Computed values

formula  symmetry  method  result
Sr2Ni16Al  R3m  r2SCAN  average net Bader charge per Sr atom 1.30 e; average net Bader charge per Ni atom -0.28 e; average net Bader charge per Al atom 1.92 e
Cs2KTaPo4  No. 121  r2SCAN+rVV10  average net Bader charge per Cs atom 0.74 e; average net Bader charge per K atom 0.80 e; average net Bader charge per Ta atom 1.31 e; average net Bader charge per Po atom -0.90 e
LiCa2NpO6  No. 146  r2SCAN  ab-plane hole mass 3.9 mₑ; m*h,∥c 3.8 mₑ
Sr2Ag2Al3  C2/m  r2SCAN  Fermi-level density of states 0.42 per eV per atom
Rb5AtCl4  No. 12  r2SCAN+rVV10  occupation n_4p per Rb atom 6.0; DOS-weighted average of E − E_VBM over occupied Rb 4p states -9.75 eV; occupation n_6p per At atom 5.7; DOS-weighted average of E − E_VBM over occupied At 6p states -0.57 eV; occupation n_3p per Cl atom 5.8; DOS-weighted average of E − E_VBM over occupied Cl 3p states -1.80 eV
PdPtSn2  No. 11  r2SCAN  calculated band gap 0.0 eV
CsPrCdTe3  No. 63  r2SCAN+rVV10  me* (DOS) 0.81 mₑ; effective conduction band density of states (300 K) 1.8e+19 cm^-3; energy distance from the lowest conduction band to the next 0.14 eV; mh* 0.52 mₑ; m*_DOS,h 0.80 mₑ; VB effective density of states at 300 K 1.8e+19 cm^-3
Cs2MnO4 (caesium manganate)  No. 62  r2SCAN+U  opposite-spin valence band edge below the VBM 1.59 eV; opposite-spin conduction band edge above the CBM 0.89 eV
Hf3NbAl8  No. 160  r2SCAN  Fermi-level density of states 0.43 per eV per atom
Ca7V3N9  No. 11  r2SCAN  me* (DOS) 1.5 mₑ; effective conduction band density of states (300 K) 4.4e+19 cm^-3; energy distance from the lowest conduction band to the next 0.27 eV; mh* 3.1 mₑ; m*_DOS,h 5.3 mₑ; VB effective density of states at 300 K 3.1e+20 cm^-3
LiPdCl4  P21/c  HSE06  calculated Eg^dir 2.00 eV
SrCuZrS3  No. 63  r2SCAN  average spin moment ms per Zr site including the moments it induces 0.46 Bohr magnetons
Ba3GdLuS6  No. 167  r2SCAN+rVV10  Gd magnetic moment 6.98 Bohr magnetons
AgMoF6  No. 2  r2SCAN+U shifted to the HSE06 gap  n(589 nm) at 40° from the a axis 1.82; index of refraction at 589 nm along a principal axis tilted 6° from b 1.95; refractive index at 589 nm at 43° to the c axis 2.05
CaLaCo2Ge4  No. 38  r2SCAN  resistivity × MFP, worst axis 41.1 ×10⁻¹⁶ Ω m²
CaNi(SeO4)2  No. 148  r2SCAN+U  occupation n_3d per Ni atom 8.2; DOS-weighted average of E − E_VBM over occupied Ni 3d states -2.07 eV; occupation n_4p per Se atom 1.4; DOS-weighted average of E − E_VBM over occupied Se 4p states -5.64 eV; occupation n_2p per O atom 4.9; DOS-weighted average of E − E_VBM over occupied O 2p states -2.57 eV
Sr2PbV2O8  R3m  r2SCAN shifted to the HSE06 gap+SOC  ordinary refractive index at 589 nm 2.17; index of refraction for c-polarized light (589 nm) 2.20
ordered MgTe0.75Se0.25  No. 115  r2SCAN+rVV10  bulk modulus B 41 GPa
Nb2FeIn  No. 123  r2SCAN  C11 270 GPa; C12 78.5 GPa; C13 100 GPa; C33 230 GPa; C44 77.3 GPa; C66 35.1 GPa
Sr2GaBi5  I4mm  r2SCAN+rVV10  resistivity × MFP, worst axis 22.4 ×10⁻¹⁶ Ω m²
CaAu2Sb  No. 47  r2SCAN  volume-normalized absorption cross section of a small nanosphere in water (400–700 nm) 18 μm²/μm³; volume-normalized absorption cross section of a small nanosphere in water (700–1350 nm) 7.4 μm²/μm³
Ba2GdMoO6  No. 12  r2SCAN+U shifted to the HSE06 gap  n(0) 2.21; electronic dielectric constant 4.88; refractive index at 589 nm 2.31; birefringence in the long-wavelength limit 0.056; refractive-index anisotropy at 589 nm 0.052; direct absorption onset at α = 1 μm⁻¹ 2.57 eV
Zr3Fe4Si4  No. 71  r2SCAN  Fermi-level density of states 0.48 per eV per atom
BaNiMo2O8  No. 148  r2SCAN+U  C15 4.8 GPa